First-principles data

nickel(III) phosphate (C2) by r2SCAN+U -> net magnetic moment μ 0.2 Bohr magnetons per atom
Bi4CoS7 (C2/m) by DFT (r2SCAN) -> net magnetic moment μ 0.0 Bohr magnetons per atom